{"compound": "substitutional Ru_Al at the coincidence boundary between NiAl (110) and bcc Ta (110)", "system": "substituting on the most open Al site, one solute atom per 0.70 nm², matched at 2:3 surface cells, rotated by 0°, Ta strained by 0.1% and 0.1%", "method": "r2SCAN meta-GGA", "remark": "not checked against measurements; an idealized interface, with no sites tried inside the Ta", "segregation energy E_seg (zero: solute substituting in bulk NiAl, negative: bound) [eV]": -1.13}
{"compound": "Ru on the Al site at the coincidence interface between NiAl(110) and Ta-terminated TaN(0001) in the WC structure", "system": "one solute atom per 1.51 nm², matched at 13:20 surface cells, rotated by 16.1°, TaN strained by 1.5% and -0.6%", "method": "r2SCAN meta-GGA", "remark": "not checked against measurements; an idealized interface, with no sites tried inside the TaN", "energy change on moving the solute from a substitutional site in bulk NiAl to the most stable segregation site [eV]": -1.60}
{"compound": "Ni-substituting Ti at the [001] symmetric tilt Σ5 (210) grain boundary in CsCl-type NiAl", "system": "one solute atom per 0.73 nm²", "method": "RPBE", "remark": "not checked against measurements", "energy change on moving the solute from a substitutional site in bulk NiAl to the most stable segregation site [eV]": -0.92}
{"compound": "Mn on the Ni site at the coincidence interface between NiAl(110) and Si-terminated 3C-SiC(111)", "system": "substituting for Ni 1.2 Å from the interface plane, one solute atom per 1.16 nm², matched at 10:14 surface cells, rotated by 10.9°, SiC strained by 1.4% and -0.6%", "method": "r2SCAN meta-GGA", "remark": "not checked against measurements; an idealized interface, with no sites tried inside the SiC", "segregation energy E_seg (zero: solute substituting in bulk NiAl, negative: bound) [eV]": -0.60}
{"compound": "P substituted at Ni sites of the NiAl(110)/graphene bilayer coincidence interface", "system": "one solute atom per 1.04 nm², matched at 9:20 surface cells, rotated by 30°, graphene strained by 0.8% and -1.2%", "method": "RPBE+D4", "remark": "not checked against measurements; an idealized interface, with no sites tried inside the graphene", "energy change on moving the solute from a substitutional site in bulk NiAl to the most stable segregation site [eV]": -1.50}
{"compound": "W-for-Ni substitution at the coincidence-type interphase boundary between (110)-oriented NiAl and (0001)-oriented Ru", "system": "one solute atom per 0.93 nm², matched at 8:15 surface cells, rotated by 30°, Ru strained by -0.2% and -2.2%", "method": "r2SCAN meta-GGA", "remark": "not checked against measurements; an idealized interface, with no sites tried inside the Ru", "energy change on moving the solute from a substitutional site in bulk NiAl to the most stable segregation site [eV]": -0.95}